Task: estimate the DD-PBE0 on HSE06 geometries result for a Mg–Zr defect pair (Mg(Al)–Zr(Al)) in alpha-aluminum(III) oxide in R-3c (charge -1, spin 1/2, about C1 symmetry, nucleus: O with 3 Al at 1.80 to 1.95 Å and 1 Zr at 2.09 Å, 2.09 Å from the atom with the most spin).
Answer: isotropic ¹⁷O hyperfine coupling a -0.15 MHz, axial ¹⁷O hyperfine coupling b (A∥ = a + 2b) -5.82 MHz, quadrupole coupling eQVzz/h of ¹⁷O 2.32 MHz and net spin on the atom (in its Voronoi cell) 0.065 electrons

Task: estimate the r2SCAN on HSE06 geometries result for Ti on the Hf site (Ti(Hf)) in polar orthorhombic hafnium(IV) oxide in Pca21 (charge +1, spin 1/2, about C1 symmetry, nucleus: O with 2 Hf at 2.13 to 2.26 Å, 1 Ti at 2.14 Å and 1 O at 2.29 Å, with the most spin) (remark: a lower, rearranged state exists; the electron may be partly the host's own; in a test radical the isotropic part was over 25% off the all-electron value).
Answer: isotropic ¹⁷O hyperfine coupling a -82.9 MHz and axial ¹⁷O hyperfine coupling b (A∥ = a + 2b) -84.2 MHz

Task: estimate the r2SCAN on HSE06 geometries result for Mn on Zr's site in monoclinic ZrO2 in P21/c (charge -2, spin 5/2, about C1 symmetry, nucleus: O with 2 Zr at 1.98 to 2.01 Å and 1 Mn at 2.24 Å, 2.24 Å from the atom with the most spin) (remark: in a test radical the isotropic part was over 25% off the all-electron value).
Answer: isotropic ¹⁷O hyperfine coupling a -7.74 MHz and axial ¹⁷O hyperfine coupling b (A∥ = a + 2b) -1.37 MHz